Simulation summary

CsMnBiCl6 (space group P312), neutral Cl vacancy defect, 27-atom supercell, elemental reference states; MACE-MPA-0 (machine-learned potential); E_f: 2.39 eV
Mo2Ru3Co3 (space group Amm2), neutral Mo antisite on the Co site (site 2 of 2), 32-atom supercell, elemental reference states; BEEF-vdW (remark: doubtful: it includes the strain energy of another functional's geometry); E_f: 0.95 eV
LaInAl (space group Pnma), neutral In vacancy defect, 24-atom supercell, elemental reference states; r2SCAN+D3(BJ)+SOC (remark: doubtful: it includes the strain energy of another functional's geometry); E_f: 2.20 eV
Cs2Li2HfSe4 (space group C222), neutral O interstitial, 36-atom cell, from the pure elements; BLYP (remark: doubtful: it includes the strain energy of another functional's geometry); E_f: -1.36 eV
AgCu2 (space group Cm), neutral Ag vacancy defect (site 1 of 3), copper-rich, 36 atoms/cell; hybrid DFT (HSE06) (remark: doubtful: it includes the strain energy of another functional's geometry); E_f: 0.83 eV
Ti2Co2Ni2GaAl (space group P-4m2), neutral Ti vacancy (site 2 of 2), 32-atom cell, from the pure elements; DFT (r2SCAN); E_f: 3.45 eV
MgZn7O8 (space group C2), neutral O vacancy (site 4 of 4), 32-atom cell, from the pure elements; hybrid DFT (HSE06) (remark: doubtful: it includes the strain energy of another functional's geometry); E_f: 4.42 eV
Ti4NbCN4 (space group I4/mmm), neutral Ti antisite on the Nb site, 50-atom supercell, elemental reference states; r2SCAN+SOC (remark: doubtful: it includes the strain energy of another functional's geometry); E_f: -1.30 eV
CaIrSn (space group P31m), neutral Ir vacancy defect (next to 6 Ca and 3 Sn), 27-atom supercell, elemental reference states; hybrid DFT (HSE06) (remark: doubtful: it includes the strain energy of another functional's geometry); E_f: 0.42 eV
Sr3CaAl8 (space group P3m1), neutral Al vacancy defect (site 1 of 4), 36-atom supercell, elemental reference states; DFT (r2SCAN); E_f: 1.32 eV
InGaAl3P5 (space group Cm), neutral Ga interstitial, 30-atom supercell, elemental reference states; PET-OMat-S (machine-learned potential); E_f: 2.62 eV
In12SnBi3 (space group P4/mmm), neutral In vacancy (site 5 of 5), 32-atom cell, from the pure elements; DFT (r2SCAN) (remark: doubtful: it includes the strain energy of another functional's geometry); E_f: -0.11 eV
Cd2SnGeAs4 (space group I-42m), neutral Sn vacancy defect, 32-atom supercell, elemental reference states; DFT (r2SCAN); E_f: 3.11 eV
VSb2Se4 (space group C2/m), neutral vanadium vacancy defect (site 2 of 2), 28-atom supercell, elemental reference states; r2SCAN+rVV10; E_f: 1.91 eV
PtSnS (space group Pca2_1), neutral Xe interstitial, 24-atom supercell, elemental reference states; DFT (r2SCAN); E_f: 10.23 eV
InCoTiSe3 (space group P21/m), neutral In vacancy, 36-atom cell, from the pure elements; PET-OMat-S (machine-learned potential); E_f: 0.12 eV
RbBrCl2 (space group P6_3/mmc), neutral Kr interstitial, 32-atom supercell, elemental reference states; BEEF-vdW (remark: doubtful: it includes the strain energy of another functional's geometry); E_f: -0.09 eV
AuCoS2 (space group P2/c), neutral S-on-Au antisite, 32-atom cell, from the pure elements; SCAN+rVV10 (remark: doubtful: it includes the strain energy of another functional's geometry); E_f: 0.81 eV
LiMnAs (space group P4/nmm), neutral As vacancy defect, 24-atom supercell, elemental reference states; SevenNet-l3i5 (machine-learned potential); E_f: 2.35 eV
TiMo (space group Pmmn), neutral Ti-on-Mo antisite (8-fold site), 32-atom cell, Ti-rich; hybrid DFT (HSE06) (remark: doubtful: it includes the strain energy of another functional's geometry); E_f: 0.36 eV
Ga3AlN3P (space group P3m1), neutral N vacancy defect (site 2 of 6), 48-atom supercell, elemental reference states; DFT (PBEsol); E_f: 5.29 eV
Au2CuZn4 (space group R-3m), neutral Zn vacancy defect (13-fold site), 28-atom supercell, elemental reference states; hybrid DFT (HSE06) (remark: doubtful: it includes the strain energy of another functional's geometry); E_f: 0.89 eV
Pb6SSeTe4 (space group P1), neutral Pb antisite on the Te site (site 4 of 4), 36-atom supercell, elemental reference states; DFT (LDA) (remark: doubtful: it includes the strain energy of another functional's geometry); E_f: 1.74 eV
ScZrPd4Ga2 (space group P-6m2), neutral Zr interstitial, 32-atom supercell, elemental reference states; DFT (PBEsol); E_f: 0.24 eV